First-principles data

alpha-GaN, complex of gallium-site beryllium and gallium-site zinc, charge -1, spin 1/2, about C1 symmetry, nucleus: Ga with 4 N at 1.93 to 1.96 Å, 1.96 Å from the atom with the most spin | HSE (remark: the isotropic part lacks core polarization) | isotropic ⁶⁹Ga hyperfine coupling a -95.7 MHz | axial ⁶⁹Ga hyperfine coupling b (A∥ = a + 2b) 2.63 MHz